Relaxed structures from a DFT study of Al(CH3CH(CH2)CH3)3 adsorbed on Al/Ni-terminated NiAl(110) precovered with 1.8 PF3 per nm²

They can include metastable forms and reference structures, such as a clean host or a free molecule. Learned potentials proposed many of the starting structures, and made any amorphous part.

A slab (Al56F9Ni56P3), relaxed in rev-vdW-DF2 with the first 56 atoms held:
124
Lattice="14.112 0 0 -4.704 11.6418 0 0 0 22.5" pbc="T T F"
Ni 0 0 6
Ni 7.056 0 6
Al 4.704 0.832 6
Al 11.76 0.832 6
Ni 2.352 1.663 6
Ni 9.408 1.663 6
Al 0 2.495 6
Al 7.056 2.495 6
Ni 4.704 3.326 6
Ni 11.76 3.326 6
Al 2.352 4.158 6
Al 9.408 4.158 6
Ni 0 4.989 6
Ni 7.056 4.989 6
Al -2.352 5.821 6
Al 4.704 5.821 6
Ni 2.352 6.652 6
Ni 9.408 6.652 6
Al 0 7.484 6
Al 7.056 7.484 6
Ni -2.352 8.316 6
Ni 4.704 8.316 6
Al 2.352 9.147 6
Al 9.408 9.147 6
Ni 0 9.979 6
Ni 7.056 9.979 6
Al -2.352 10.81 6
Al 4.704 10.81 6
Ni 3.528 0 8.037
Ni 10.584 0 8.037
Al 1.176 0.832 8.037
Al 8.232 0.832 8.037
Ni 5.88 1.663 8.037
Ni 12.936 1.663 8.037
Al 3.528 2.495 8.037
Al 10.584 2.495 8.037
Ni 1.176 3.326 8.037
Ni 8.232 3.326 8.037
Al -1.176 4.158 8.037
Al 5.88 4.158 8.037
Ni 3.528 4.989 8.037
Ni 10.584 4.989 8.037
Al 1.176 5.821 8.037
Al 8.232 5.821 8.037
Ni -1.176 6.652 8.037
Ni 5.88 6.652 8.037
Al 3.528 7.484 8.037
Al 10.584 7.484 8.037
Ni 1.176 8.316 8.037
Ni 8.232 8.316 8.037
Al -1.176 9.147 8.037
Al 5.88 9.147 8.037
Ni -3.528 9.979 8.037
Ni 3.528 9.979 8.037
Al 1.176 10.81 8.037
Al 8.232 10.81 8.037
Ni 7.054 0.001 10.048
Ni 9.402 1.648 10.027
Ni 2.357 1.672 10.022
Ni 4.701 3.327 10.046
Ni 7.057 4.988 10.046
Ni 9.404 6.645 10.025
Ni 2.356 6.667 10.032
Ni 4.707 8.315 10.046
Ni 0.009 9.988 10.023
Ni 7.049 9.97 10.027
Al 4.709 0.838 10.057
Al 11.773 0.833 10.098
Al -0.012 2.486 10.091
Al 7.052 2.494 10.065
Ni 11.761 3.303 10.061
Al 2.359 4.167 10.052
Al 9.399 4.152 10.051
Ni -0.005 5.01 10.071
Al -2.341 5.83 10.091
Al 4.706 5.822 10.067
Al -0.01 7.479 10.098
Al 7.051 7.477 10.057
Ni -2.353 8.318 10.128
Al 2.359 9.155 10.059
Al 9.42 9.154 10.095
Al -2.364 10.803 10.092
Al 4.699 10.803 10.061
Ni -4.703 11.639 10.13
Ni 3.577 0.038 11.98
Ni 5.881 1.669 11.993
Ni 8.204 3.322 11.989
Ni 1.215 3.371 11.971
Ni 3.551 4.994 11.992
Ni 10.55 4.952 11.97
Ni 5.881 6.647 11.993
Ni 1.235 8.343 11.981
Ni 8.177 8.271 11.982
Ni 3.528 9.979 11.996
Ni 5.83 11.618 11.984
Al 1.227 0.889 12.109
Al 10.515 2.49 12.131
Al -1.178 4.144 12.08
Al 1.235 5.832 12.148
Al 10.523 7.446 12.117
Al -1.103 9.183 12.109
Al 8.178 10.754 12.119
Al 8.217 0.832 12.212
Al 3.536 2.51 12.218
Al 5.878 4.158 12.204
Al 8.225 5.802 12.219
Al 3.547 7.483 12.21
Al 5.865 9.139 12.221
Ni -3.516 9.984 12.243
Al 1.19 10.82 12.22
Ni 12.917 1.64 12.26
Ni -1.169 6.66 12.255
P 12.756 1.673 14.336
P -1.173 6.498 14.331
P -3.376 10.075 14.315
F 11.568 2.474 15.025
F -0.822 5.109 15.02
F -2.056 9.576 15.047
F 12.54 0.319 15.133
F -2.508 6.765 15.144
F -3.447 11.477 15.06
F -0.192 2.256 15.225
F -0.206 7.385 15.209
F 9.7 9.312 15.23

A slab (Al56F9Ni56P3), relaxed in rev-vdW-DF2 with the first 56 atoms held:
124
Lattice="14.112 0 0 -4.704 11.6418 0 0 0 22.5" pbc="T T F"
Ni 0 0 6
Ni 7.056 0 6
Al 4.704 0.832 6
Al 11.76 0.832 6
Ni 2.352 1.663 6
Ni 9.408 1.663 6
Al 0 2.495 6
Al 7.056 2.495 6
Ni 4.704 3.326 6
Ni 11.76 3.326 6
Al 2.352 4.158 6
Al 9.408 4.158 6
Ni 0 4.989 6
Ni 7.056 4.989 6
Al -2.352 5.821 6
Al 4.704 5.821 6
Ni 2.352 6.652 6
Ni 9.408 6.652 6
Al 0 7.484 6
Al 7.056 7.484 6
Ni -2.352 8.316 6
Ni 4.704 8.316 6
Al 2.352 9.147 6
Al 9.408 9.147 6
Ni 0 9.979 6
Ni 7.056 9.979 6
Al -2.352 10.81 6
Al 4.704 10.81 6
Ni 3.528 0 8.037
Ni 10.584 0 8.037
Al 1.176 0.832 8.037
Al 8.232 0.832 8.037
Ni 5.88 1.663 8.037
Ni 12.936 1.663 8.037
Al 3.528 2.495 8.037
Al 10.584 2.495 8.037
Ni 1.176 3.326 8.037
Ni 8.232 3.326 8.037
Al -1.176 4.158 8.037
Al 5.88 4.158 8.037
Ni 3.528 4.989 8.037
Ni 10.584 4.989 8.037
Al 1.176 5.821 8.037
Al 8.232 5.821 8.037
Ni -1.176 6.652 8.037
Ni 5.88 6.652 8.037
Al 3.528 7.484 8.037
Al 10.584 7.484 8.037
Ni 1.176 8.316 8.037
Ni 8.232 8.316 8.037
Al -1.176 9.147 8.037
Al 5.88 9.147 8.037
Ni -3.528 9.979 8.037
Ni 3.528 9.979 8.037
Al 1.176 10.81 8.037
Al 8.232 10.81 8.037
Ni 9.401 1.649 10.026
Ni 2.358 1.667 10.029
Ni 4.692 3.327 10.034
Ni 0.011 4.992 10.032
Ni 2.354 6.645 10.035
Ni 9.4 6.659 10.023
Ni 0.003 9.99 10.027
Ni 7.059 9.971 10.019
Ni 2.352 11.639 10.046
Ni -0.001 0.002 10.129
Al 4.708 0.837 10.059
Al 11.773 0.838 10.095
Al -0.008 2.488 10.1
Al 7.051 2.493 10.058
Ni 11.779 3.307 10.083
Al 2.354 4.158 10.056
Al 9.405 4.156 10.053
Ni 7.04 5.005 10.084
Al -2.35 5.822 10.053
Al 4.715 5.827 10.104
Al 0 7.486 10.055
Al 7.04 7.471 10.096
Ni -2.369 8.337 10.081
Ni 4.723 8.295 10.08
Al 2.356 9.147 10.058
Al 9.423 9.161 10.093
Al -2.365 10.806 10.097
Al 4.702 10.8 10.055
Ni 3.572 0.018 11.983
Ni 10.54 -0.001 11.98
Ni 5.879 1.644 11.992
Ni 8.207 3.319 11.98
Ni 1.213 3.366 11.986
Ni 3.502 4.976 11.99
Ni 10.601 4.968 11.977
Ni -1.168 6.673 11.979
Ni 1.18 8.319 11.984
Ni 8.232 8.296 11.971
Ni 3.523 9.977 11.987
Al 1.23 0.878 12.122
Al 10.522 2.502 12.129
Al 5.862 4.104 12.149
Al -1.157 4.212 12.144
Al 10.584 7.429 12.146
Al 3.486 7.495 12.146
Al -1.123 9.148 12.132
Al 8.177 10.776 12.122
Al 8.218 0.831 12.208
Al 3.538 2.495 12.225
Al 1.172 5.839 12.216
Al 8.282 5.792 12.155
Al 5.875 9.187 12.162
Al 1.187 10.802 12.21
Ni 12.932 1.673 12.251
Ni 5.879 6.643 12.262
Ni -3.522 9.98 12.255
P 12.826 1.704 14.331
P 5.856 6.628 14.344
P -3.422 9.944 14.334
F 12.669 0.344 15.133
F 11.65 2.483 15.061
F 6.17 5.29 15.135
F 4.524 7 15.122
F -2.252 9.159 15.067
F -3.261 11.303 15.139
F -0.1 2.305 15.185
F 6.828 7.57 15.162
F 9.499 9.347 15.183

A slab (Al56F9Ni56P3), relaxed in rev-vdW-DF2 with the first 56 atoms held:
124
Lattice="14.112 0 0 -4.704 11.6418 0 0 0 22.5" pbc="T T F"
Ni 0 0 6
Ni 7.056 0 6
Al 4.704 0.832 6
Al 11.76 0.832 6
Ni 2.352 1.663 6
Ni 9.408 1.663 6
Al 0 2.495 6
Al 7.056 2.495 6
Ni 4.704 3.326 6
Ni 11.76 3.326 6
Al 2.352 4.158 6
Al 9.408 4.158 6
Ni 0 4.989 6
Ni 7.056 4.989 6
Al -2.352 5.821 6
Al 4.704 5.821 6
Ni 2.352 6.652 6
Ni 9.408 6.652 6
Al 0 7.484 6
Al 7.056 7.484 6
Ni -2.352 8.316 6
Ni 4.704 8.316 6
Al 2.352 9.147 6
Al 9.408 9.147 6
Ni 0 9.979 6
Ni 7.056 9.979 6
Al -2.352 10.81 6
Al 4.704 10.81 6
Ni 3.528 0 8.037
Ni 10.584 0 8.037
Al 1.176 0.832 8.037
Al 8.232 0.832 8.037
Ni 5.88 1.663 8.037
Ni 12.936 1.663 8.037
Al 3.528 2.495 8.037
Al 10.584 2.495 8.037
Ni 1.176 3.326 8.037
Ni 8.232 3.326 8.037
Al -1.176 4.158 8.037
Al 5.88 4.158 8.037
Ni 3.528 4.989 8.037
Ni 10.584 4.989 8.037
Al 1.176 5.821 8.037
Al 8.232 5.821 8.037
Ni -1.176 6.652 8.037
Ni 5.88 6.652 8.037
Al 3.528 7.484 8.037
Al 10.584 7.484 8.037
Ni 1.176 8.316 8.037
Ni 8.232 8.316 8.037
Al -1.176 9.147 8.037
Al 5.88 9.147 8.037
Ni -3.528 9.979 8.037
Ni 3.528 9.979 8.037
Al 1.176 10.81 8.037
Al 8.232 10.81 8.037
Ni 2.357 1.666 10.031
Al 0.005 2.503 10.05
Ni 4.702 3.327 10.043
Ni 11.758 3.324 10.024
Ni 7.061 4.988 10.044
Ni 2.359 6.669 10.03
Ni 9.402 6.651 10.026
Ni 4.694 8.318 10.033
Ni 0.005 9.986 10.028
Ni 2.347 11.633 10.036
Al 4.708 0.837 10.055
Al 11.747 0.823 10.094
Ni 9.42 1.64 10.082
Al 7.056 2.495 10.064
Al 2.352 4.163 10.06
Al 9.404 4.151 10.054
Ni -0.018 5.014 10.084
Al -2.343 5.832 10.098
Al 4.705 5.822 10.062
Al -0.013 7.481 10.1
Al 7.048 7.477 10.054
Ni -2.349 8.32 10.125
Al 2.351 9.151 10.059
Al 9.419 9.155 10.092
Ni 7.034 9.981 10.06
Al -2.363 10.804 10.099
Al 4.713 10.819 10.106
Ni -4.689 11.632 10.072
Ni 3.566 0.048 11.979
Ni 5.857 1.673 11.992
Ni 12.969 1.669 11.97
Ni 8.228 3.327 11.989
Ni 1.181 3.354 11.984
Ni 3.552 4.992 11.99
Ni 10.545 4.97 11.98
Ni 5.872 6.628 11.991
Ni 1.218 8.336 11.99
Ni 8.182 8.293 11.973
Ni 3.5 9.964 11.991
Al 8.171 0.848 12.147
Al 1.195 0.89 12.148
Al -1.188 4.117 12.148
Al 1.236 5.822 12.134
Al 10.527 7.45 12.117
Al -1.121 9.196 12.122
Al 8.214 10.805 12.089
Al 3.52 2.517 12.207
Al 10.587 2.528 12.154
Al 5.888 4.15 12.201
Al 8.22 5.815 12.215
Al 3.539 7.478 12.219
Al 5.855 9.095 12.154
Al 1.177 10.822 12.229
Ni 10.556 0.002 12.269
Ni -1.172 6.656 12.254
Ni -3.519 9.989 12.259
P -1.078 6.625 14.334
P -3.63 10.017 14.336
P 5.829 11.639 14.35
F 9.2 0.366 15.128
F 0.093 5.845 15.071
F -0.92 7.986 15.134
F 10.322 8.658 15.138
F 6.145 10.302 15.141
F 9.3 10.793 15.061
F 11.501 0.945 15.165
F -2.27 6.029 15.183
F -2.451 10.622 15.196

A slab (Al56F9Ni56P3), relaxed in rev-vdW-DF2 with the first 56 atoms held:
124
Lattice="14.112 0 0 -4.704 11.6418 0 0 0 22.5" pbc="T T F"
Ni 0 0 6
Ni 7.056 0 6
Al 4.704 0.832 6
Al 11.76 0.832 6
Ni 2.352 1.663 6
Ni 9.408 1.663 6
Al 0 2.495 6
Al 7.056 2.495 6
Ni 4.704 3.326 6
Ni 11.76 3.326 6
Al 2.352 4.158 6
Al 9.408 4.158 6
Ni 0 4.989 6
Ni 7.056 4.989 6
Al -2.352 5.821 6
Al 4.704 5.821 6
Ni 2.352 6.652 6
Ni 9.408 6.652 6
Al 0 7.484 6
Al 7.056 7.484 6
Ni -2.352 8.316 6
Ni 4.704 8.316 6
Al 2.352 9.147 6
Al 9.408 9.147 6
Ni 0 9.979 6
Ni 7.056 9.979 6
Al -2.352 10.81 6
Al 4.704 10.81 6
Ni 3.528 0 8.037
Ni 10.584 0 8.037
Al 1.176 0.832 8.037
Al 8.232 0.832 8.037
Ni 5.88 1.663 8.037
Ni 12.936 1.663 8.037
Al 3.528 2.495 8.037
Al 10.584 2.495 8.037
Ni 1.176 3.326 8.037
Ni 8.232 3.326 8.037
Al -1.176 4.158 8.037
Al 5.88 4.158 8.037
Ni 3.528 4.989 8.037
Ni 10.584 4.989 8.037
Al 1.176 5.821 8.037
Al 8.232 5.821 8.037
Ni -1.176 6.652 8.037
Ni 5.88 6.652 8.037
Al 3.528 7.484 8.037
Al 10.584 7.484 8.037
Ni 1.176 8.316 8.037
Ni 8.232 8.316 8.037
Al -1.176 9.147 8.037
Al 5.88 9.147 8.037
Ni -3.528 9.979 8.037
Ni 3.528 9.979 8.037
Al 1.176 10.81 8.037
Al 8.232 10.81 8.037
Ni 2.359 1.655 10.021
Ni 9.405 1.669 10.037
Ni 11.749 3.323 10.031
Ni 7.066 4.987 10.037
Ni 9.402 6.649 10.029
Ni 2.359 6.666 10.026
Ni 4.704 8.318 10.046
Ni -0.004 9.986 10.016
Ni 7.053 9.967 10.027
Ni 7.038 0.021 10.081
Al 4.721 0.845 10.093
Al 11.759 0.829 10.056
Al -0.003 2.493 10.052
Al 7.046 2.489 10.106
Ni 4.721 3.31 10.084
Al 2.354 4.16 10.052
Al 9.407 4.158 10.053
Ni -0.019 5.007 10.083
Al -2.344 5.829 10.1
Al 4.71 5.822 10.059
Al -0.014 7.477 10.094
Al 7.052 7.478 10.06
Ni -2.352 8.314 10.129
Al 2.355 9.156 10.054
Al 9.421 9.152 10.098
Al -2.366 10.797 10.095
Al 4.7 10.812 10.059
Ni -4.687 11.62 10.082
Ni 3.537 0.025 11.975
Ni 12.93 1.642 11.979
Ni 1.157 3.348 11.975
Ni 8.266 3.345 11.985
Ni 3.553 4.996 11.981
Ni 10.547 4.95 11.985
Ni 5.88 6.669 11.994
Ni 1.22 8.314 11.979
Ni 8.188 8.298 11.984
Ni 3.533 9.98 11.987
Ni 5.875 11.639 11.986
Al 1.178 0.886 12.146
Al 3.473 2.525 12.146
Al -1.196 4.104 12.144
Al 1.238 5.813 12.13
Al 10.53 7.439 12.123
Al -1.121 9.183 12.122
Al 8.179 10.81 12.133
Al 8.27 0.822 12.156
Al 10.59 2.477 12.214
Al 5.896 4.206 12.158
Al 8.222 5.822 12.224
Al 3.542 7.485 12.208
Al 5.868 9.154 12.209
Al 1.179 10.765 12.154
Ni 5.88 1.671 12.261
Ni -1.172 6.643 12.252
Ni -3.534 9.979 12.257
P 5.835 1.641 14.343
P -1.066 6.614 14.331
P -3.621 10.024 14.336
F 5.855 0.257 15.117
F 4.606 2.275 15.12
F 0.108 5.832 15.061
F -0.903 7.974 15.131
F 10.33 8.671 15.147
F 9.329 10.816 15.073
F 6.977 2.347 15.178
F -2.253 6.017 15.186
F -2.422 10.622 15.176

A slab (Al57C12F9H27Ni56P3), relaxed in rev-vdW-DF2 with the first 56 atoms held:
164
Lattice="14.112 0 0 -4.704 11.6418 0 0 0 27.5" pbc="T T F"
Ni 0 0 6
Ni 7.056 0 6
Al 4.704 0.832 6
Al 11.76 0.832 6
Ni 2.352 1.663 6
Ni 9.408 1.663 6
Al 0 2.495 6
Al 7.056 2.495 6
Ni 4.704 3.326 6
Ni 11.76 3.326 6
Al 2.352 4.158 6
Al 9.408 4.158 6
Ni 0 4.989 6
Ni 7.056 4.989 6
Al -2.352 5.821 6
Al 4.704 5.821 6
Ni 2.352 6.652 6
Ni 9.408 6.652 6
Al 0 7.484 6
Al 7.056 7.484 6
Ni -2.352 8.316 6
Ni 4.704 8.316 6
Al 2.352 9.147 6
Al 9.408 9.147 6
Ni 0 9.979 6
Ni 7.056 9.979 6
Al -2.352 10.81 6
Al 4.704 10.81 6
Ni 3.528 0 8.037
Ni 10.584 0 8.037
Al 1.176 0.832 8.037
Al 8.232 0.832 8.037
Ni 5.88 1.663 8.037
Ni 12.936 1.663 8.037
Al 3.528 2.495 8.037
Al 10.584 2.495 8.037
Ni 1.176 3.326 8.037
Ni 8.232 3.326 8.037
Al -1.176 4.158 8.037
Al 5.88 4.158 8.037
Ni 3.528 4.989 8.037
Ni 10.584 4.989 8.037
Al 1.176 5.821 8.037
Al 8.232 5.821 8.037
Ni -1.176 6.652 8.037
Ni 5.88 6.652 8.037
Al 3.528 7.484 8.037
Al 10.584 7.484 8.037
Ni 1.176 8.316 8.037
Ni 8.232 8.316 8.037
Al -1.176 9.147 8.037
Al 5.88 9.147 8.037
Ni -3.528 9.979 8.037
Ni 3.528 9.979 8.037
Al 1.176 10.81 8.037
Al 8.232 10.81 8.037
Ni 7.049 0.013 10.047
Ni 2.355 1.671 10.02
Al -0.007 2.494 10.033
Ni -0.01 5.002 10.047
Ni 7.055 4.983 10.045
Ni 9.406 6.655 10.018
Ni 4.713 8.319 10.03
Al 2.359 9.158 10.047
Ni 0 9.981 10.016
Ni 7.048 9.96 10.018
Al 4.699 10.816 10.045
Al 4.705 0.843 10.055
Al 11.759 0.827 10.067
Ni 9.425 1.696 10.098
Al 7.047 2.494 10.06
Ni 4.686 3.348 10.083
Ni 11.713 3.306 10.1
Al 2.365 4.17 10.091
Al 9.389 4.156 10.072
Al -2.338 5.83 10.087
Al 4.692 5.816 10.1
Ni 2.376 6.652 10.066
Al -0.013 7.478 10.086
Al 7.058 7.48 10.052
Ni -2.357 8.312 10.126
Al 9.423 9.155 10.098
Al -2.359 10.801 10.093
Ni -4.677 11.621 10.066
Ni 3.564 0.021 11.976
Ni 12.962 1.638 11.959
Ni 5.868 1.659 12.004
Ni 1.14 3.32 11.959
Ni 10.553 4.97 11.952
Ni 5.902 6.683 11.98
Ni 1.223 8.334 11.963
Ni 8.191 8.299 11.985
Ni 3.538 10.014 11.983
Ni 5.85 11.628 11.966
Al 1.196 0.876 12.139
Ni 8.205 3.325 12.058
Al -1.175 4.122 12.102
Al 5.908 4.159 12.143
Al 1.174 5.827 12.077
Al 10.524 7.445 12.124
Al 3.552 7.556 12.143
Al -1.113 9.179 12.109
Al 8.184 10.802 12.116
Al 8.232 0.84 12.152
Al 3.51 2.474 12.161
Al 8.221 5.821 12.192
Al 5.873 9.159 12.213
Al 1.182 10.799 12.176
Ni 3.531 5.021 12.267
Ni -1.192 6.653 12.27
Ni -3.514 9.976 12.255
Al 10.566 2.467 12.579
H 5.963 1.014 14.284
P 3.484 5.134 14.337
P -1.073 6.602 14.342
P -3.487 10.051 14.332
H 12.718 1.372 14.365
Al 8.125 3.248 14.485
C 10.988 2.646 14.592
H 11.41 3.666 14.664
H 6.011 11.539 14.69
H 9.313 5.419 14.904
H 8.417 0.778 15.042
H 7.574 5.676 14.983
F 4.854 5.135 15.147
F -0.069 5.604 15.07
F 2.851 6.388 15.082
F -2.166 10.449 15.115
F -4.454 11.037 15.12
C 11.979 1.615 15.164
F 2.755 4.02 15.195
F -2.346 6.226 15.213
F -0.661 7.898 15.157
F 10.283 8.753 15.18
H 2.216 10.519 15.161
H 10.122 2.669 15.288
C 6.286 0.964 15.356
C 7.708 1.533 15.438
C 8.387 5.028 15.372
C 11.265 0.322 15.55
H 0.516 10.717 15.669
C 1.532 11.133 15.77
H 5.291 2.847 15.853
H 7.268 11.203 15.909
H 4.248 1.411 15.989
H -0.78 3.088 16.044
C 5.271 1.787 16.144
C 12.768 2.191 16.344
H 10.532 0.511 16.352
H 7.992 1.661 16.502
H 13.487 1.452 16.733
H 1.839 11.022 16.823
C 8.481 5.214 16.9
H 10.595 4.66 17.029
H 8.688 6.288 17.079
H 5.487 1.739 17.225
H 12.092 2.473 17.167
H 6.332 5.479 17.207
H 9.469 3.34 17.433
H 6.908 3.819 17.477
C 9.638 4.427 17.518
C 7.165 4.882 17.605
H 9.739 4.658 18.589
H 7.239 5.079 18.685

A slab (Al57C12F9H27Ni56P3), relaxed in rev-vdW-DF2 with the first 56 atoms held:
164
Lattice="14.112 0 0 -4.704 11.6418 0 0 0 27.5" pbc="T T F"
Ni 0 0 6
Ni 7.056 0 6
Al 4.704 0.832 6
Al 11.76 0.832 6
Ni 2.352 1.663 6
Ni 9.408 1.663 6
Al 0 2.495 6
Al 7.056 2.495 6
Ni 4.704 3.326 6
Ni 11.76 3.326 6
Al 2.352 4.158 6
Al 9.408 4.158 6
Ni 0 4.989 6
Ni 7.056 4.989 6
Al -2.352 5.821 6
Al 4.704 5.821 6
Ni 2.352 6.652 6
Ni 9.408 6.652 6
Al 0 7.484 6
Al 7.056 7.484 6
Ni -2.352 8.316 6
Ni 4.704 8.316 6
Al 2.352 9.147 6
Al 9.408 9.147 6
Ni 0 9.979 6
Ni 7.056 9.979 6
Al -2.352 10.81 6
Al 4.704 10.81 6
Ni 3.528 0 8.037
Ni 10.584 0 8.037
Al 1.176 0.832 8.037
Al 8.232 0.832 8.037
Ni 5.88 1.663 8.037
Ni 12.936 1.663 8.037
Al 3.528 2.495 8.037
Al 10.584 2.495 8.037
Ni 1.176 3.326 8.037
Ni 8.232 3.326 8.037
Al -1.176 4.158 8.037
Al 5.88 4.158 8.037
Ni 3.528 4.989 8.037
Ni 10.584 4.989 8.037
Al 1.176 5.821 8.037
Al 8.232 5.821 8.037
Ni -1.176 6.652 8.037
Ni 5.88 6.652 8.037
Al 3.528 7.484 8.037
Al 10.584 7.484 8.037
Ni 1.176 8.316 8.037
Ni 8.232 8.316 8.037
Al -1.176 9.147 8.037
Al 5.88 9.147 8.037
Ni -3.528 9.979 8.037
Ni 3.528 9.979 8.037
Al 1.176 10.81 8.037
Al 8.232 10.81 8.037
Ni 2.345 1.67 10.027
Ni 4.711 3.318 10.022
Ni 0.002 4.987 10.026
Al -2.345 5.824 10.049
Ni 2.351 6.648 10.046
Ni -2.354 8.321 10.021
Ni 4.708 8.313 10.025
Al -2.349 10.808 10.045
Ni 14.104 0.014 10.058
Al 4.694 0.832 10.057
Al 11.772 0.841 10.09
Ni 9.4 1.667 10.059
Al -0.014 2.486 10.105
Al 7.077 2.499 10.093
Ni 11.777 3.321 10.065
Al 9.4 4.147 10.091
Al 2.354 4.154 10.058
Ni 7.064 4.971 10.071
Al 4.707 5.811 10.054
Ni 9.405 6.664 10.061
Al 0.007 7.494 10.067
Al 7.072 7.494 10.097
Al 2.35 9.141 10.05
Al 9.391 9.138 10.094
Ni 0.03 9.999 10.094
Ni 7.062 9.97 10.065
Al 4.689 10.803 10.062
Ni 2.325 11.621 10.077
Ni 5.85 1.64 11.952
Ni 1.204 3.344 11.987
Ni 3.505 4.984 11.987
Ni 10.614 5.008 11.97
Ni 5.863 6.623 11.974
Ni -1.145 6.669 11.987
Ni 1.216 8.345 12.015
Ni 3.435 9.907 12.027
Ni -3.503 9.997 11.967
Ni -1.169 11.638 11.978
Ni 5.858 11.621 11.965
Al 1.223 0.826 12.14
Al 8.228 0.776 12.127
Al 10.589 2.492 12.101
Al 8.239 5.822 12.099
Al 3.553 7.455 12.146
Al 10.643 7.476 12.144
Al 5.828 9.15 12.144
Al 8.233 10.823 12.103
Al 3.531 2.497 12.201
Al -1.162 4.216 12.156
Al 5.825 4.154 12.16
Al 1.167 5.825 12.17
Al -1.18 9.133 12.153
Ni 12.962 1.689 12.286
Ni 8.21 3.311 12.271
Ni 8.238 8.315 12.273
Al 1.141 10.841 12.566
H -1.029 11.504 14.131
P 8.273 3.387 14.343
P 8.324 8.353 14.349
P 12.99 1.701 14.365
H 2.577 6.074 14.413
Al 2.54 9.37 14.403
H 6.208 0.419 14.71
C 1.016 11.07 14.741
H -1.006 9.119 14.911
H 4.452 11.136 14.86
H 0.693 7.646 14.991
H 4.986 9.477 14.999
F 0.152 1.154 15.146
F 9.494 2.745 15.132
F 8.288 4.785 15.099
F 9.576 7.741 15.112
F 8.308 9.741 15.123
C -0.483 11.242 15.075
F 11.903 0.905 15.192
F 7.122 2.726 15.216
F 12.868 3.072 15.156
F 7.206 7.64 15.213
C 4.166 10.162 15.297
C 1.716 7.812 15.374
C 2.441 6.46 15.451
H 4.494 7.23 15.463
H 4.4 1.714 15.589
C -1.122 9.965 15.609
H 0.611 5.294 15.718
H 1.457 10.619 15.659
H -2.201 10.11 15.78
C 4.007 0.781 16.024
H 4.332 5.579 16.095
C 3.842 6.565 16.053
H 2.935 0.924 16.235
H 2.098 4.425 16.181
C 1.602 5.41 16.186
H 1.581 8.191 16.41
H -0.66 9.661 16.563
C 4.11 10.266 16.841
H 7.423 0.332 16.869
H 4.526 0.613 16.983
H 9.141 0.768 16.971
H 3.796 6.964 17.081
H 6.247 10.591 17.092
H 1.443 5.706 17.236
H 5.766 8.881 17.203
H 3.37 9.544 17.24
C 8.391 0.026 17.292
C 5.466 9.907 17.462
H 8.311 0.081 18.388
H 5.434 9.987 18.561
